First-principles data

Crystal  Case  Method  Remark  Result
bare C54-phase TiSi2(001)  surface Ti atom (bonded to 8 Si, and to 2 F and W of the adsorbate; 0.2 Å above the adsorbate-free surface's top heavy atom) beside intact adsorbed WF6, θ = 0.64 nm⁻²  r2SCAN+rVV10  the thin slab distorts; the surface is metastable, as it has a lower form; at best metastable, as a reacted form is lower  minimum Ti–Si bond length 2.64 angstrom; longest Ti-Si bond distance 2.96 angstrom; shortest Ti(surface)–F(adsorbate) bond length 2.05 angstrom; maximum Ti–F bond distance to the adsorbate 2.09 angstrom; surface–adsorbate Ti–W bond length 2.75 angstrom
amorphous In-Ga-Zn oxide (In:Ga:Zn = 3:1:2)  O atom (bonded to 2 In and 1 Zn; 3.13 Å from the defect) at an O vacancy (charge 0; the missing O was bonded to 2 In, 1 Ga and 1 Zn; nearest metals Ga at 1.5 Å, In at 1.9 Å, Zn at 2.0 Å, In at 2.6 Å and Ga at 3.0 Å)  DFT-r2SCAN  not checked against measurements; a learned potential made the glass; with the core hole its sign may differ  initial-state O 1s core-level shift (CLS) from the mean O binding energy in the defect-free film -0.35 eV; initial-state O 1s core-level shift (CLS) from the same atom's binding energy in the pristine structure 0.09 eV
gaseous Mn(CO)4  -  ωB97M-V//PBE0-D3(BJ)  a ground state's spin is unsure  ground-state spin multiplicity 2
dehydrated a-SiO2 (strained, exposed Si sites, 1.4 free OH nm⁻²)  C atom (in C6H16NSi; bonded to H, N and 2 C; one of 2 alike) of reacted SiH3(NiPr2) (split into C6H16NSi (on O) and H (on Si)), θ = 0.69 nm⁻²  r2SCAN ΔSCF on r2SCAN+rVV10 geometries  its lab check passed, but had no case like this; one small patch, and a learned potential made the glass; the surface is metastable, as it has a lower form; other products may be lower  C 1s BE (vs. E_vac of the adsorbate-free surface, one-point calibration to experiment) 291.20 eV